LDA predicts that tetragonal LaAlGe(110) [I41md, #109] (6.0 Å thick) has a WF of 3.69 eV.
WC gives a (110) surface slab of RhPd (film thickness ~8 Å, {100}-oriented with respect to the parent cubic axes, Ag in place of the outermost Pd) a WF of 4.86 eV.
PBE gives the (110) surface of AgNiCuAl [P4mm] (8.2 Å film) a WF of 4.35 eV.
PBEsol predicts that Heusler VMn2Al(110) [Fm-3m, #225] (8.1 Å thick) (remark: doubtful) has a WF of 4.86 eV.
Experiment gives Fe (Im-3m) a work function of 4.63 eV (approximate, surface-state dependent, photoelectric effect). LDA predicts that the (0001) surface of hcp Fe [P63/mmc] (9.6 Å film) (remark: doubtful) has a WF of 5.24 eV.
PBEsol gives a neutral tellurium antisite on the tin site in a sheet of SnSb2Te4 (28-atom host supercell) a WF of 4.43 eV.
r2SCAN gives hexagonal TaMoCN(11-20) [P-6m2, #187] (5.4 Å thick) a WF of 3.95 eV.
PBEsol predicts that the (11-20) surface of CoNiSi4 [R-3m] (7.5 Å film) has a WF of 5.03 eV.